First-principles data

Task: estimate the PET-OMat-S (machine-learned potential) result for a neutral Bi vacancy in Ni6AlBi [P4/mmm] (32-atom cell, from the pure elements).
Answer: E_f 1.71 eV

Task: estimate the SevenNet-l3i5 (machine-learned potential) result for the point defect Ga_In^0 (site 2 of 2) in AlGaIn2P4 [No. 160] (32-atom cell, from the pure elements).
Answer: E_f -0.48 eV

Task: estimate the SevenNet-l3i5 (machine-learned potential) result for the point defect Cu_i^0 in Ge3Si7 [No. 8] (30-atom cell, Si-rich).
Answer: E_f 1.11 eV

Task: estimate the r2SCAN result for the point defect Ta_Ge^0 in GeSiTa2 [No. 25] (32-atom cell, from the pure elements).
Answer: E_f 0.39 eV

Q: What does PBEsol give for the point defect Vac_Zn^0 (site 4 of 4) in MgO3Zn2 [No. 156] (36-atom cell, from the pure elements)?
A: The E_f is 5.54 eV.

Q: What does PET-OMAD-S (machine-learned potential) give for the point defect Vac_B^0 (site 3 of 4) in B3CoNi2 [No. 38] (36-atom cell, from the pure elements)?
A: The E_f is 0.17 eV.

Task: estimate the PBE result for the point defect Ag_In^0 in AgInTe2 [No. 160] (28-atom cell, from the pure elements).
Answer: E_f 0.54 eV

Q: What does PET-MAD-S 1.6+D3(BJ) (machine-learned potential) give for a neutral Hf interstitial in monoclinic HfO2 [P21/c] (24-atom cell, Hf-rich)?
A: The E_f is 6.22 eV.

Q: What does PBE give for a neutral Al interstitial in Mg3GaAlO6 [R3m] (44-atom cell, from the pure elements)?
A: The E_f is 2.20 eV.

Task: estimate the PBEsol result for the point defect Vac_Si^0 (next to 4 Ge) in CGeSi2 [No. 25] (32-atom cell, from the pure elements) (remark: doubtful).
Answer: E_f 0.08 eV

Q: What does SevenNet-0 (machine-learned potential) give for the point defect Vac_Li^0 in Al2LiNi [No. 225] (32-atom cell, from the pure elements)?
A: The E_f is 0.27 eV.

Task: estimate the PBEsol result for the point defect Se_Na^0 in NaSbSeTe [No. 160] (28-atom cell, from the pure elements).
Answer: E_f 2.46 eV

Q: What does PET-OMAD-S (machine-learned potential) give for the point defect Vac_C^0 (site 1 of 5) in Al4C5HfZr [No. 160] (33-atom cell, from the pure elements)?
A: The E_f is 1.07 eV.

Q: What does LDA give for the point defect Vac_In^0 in In2S4Zn [No. 227] (28-atom cell, from the pure elements)?
A: The E_f is 5.12 eV.

Task: estimate the MACE-MPA-0 (machine-learned potential) result for the point defect W_Se^0 in MoSeTe3W [No. 156] (24-atom cell, from the pure elements) (remark: doubtful: it includes the strain energy of another functional's geometry).
Answer: E_f 4.80 eV

Task: estimate the PET-OMat-S (machine-learned potential) result for the point defect H_i^0 in Ag2Na [No. 227] (24-atom cell, Ag-rich).
Answer: E_f 0.56 eV